Computed values

interstitial hydrogen in amorphous indium zinc oxide (In:Zn = 1:3), mean over sites by HSE06 (relaxed in HSE06) (remark: a learned potential made the glass; probably too shallow; leaves out levels buried in the valence band, so may be too shallow; some of its traps are shallow in r2SCAN, and may ionise in a larger cell) -> E_KS − E_CBM for the occupied H level, q = -1 -1.62 eV
In-Ga-Zn oxide (amorphous, 10:1:1 metal atomic ratio), O atom (bonded to 4 In; 3.56 Å from the defect) at an O vacancy (charge +2; the missing O was bonded to 3 In; nearest metals In at 2.4 Å, In at 2.6 Å, In at 2.9 Å, In at 2.9 Å and Zn at 3.2 Å) by r2SCAN meta-GGA (remark: not checked against measurements; a learned potential made the glass; without the cell's charged background, about 0.2 eV higher per unit of positive charge; with the core hole its sign may differ) -> O 1s BE shift (initial state only) vs. mean O BE of the defect-free film 0.40 eV, initial-state contribution to the O 1s binding energy shift, referenced to the same atom with no defect present 0.13 eV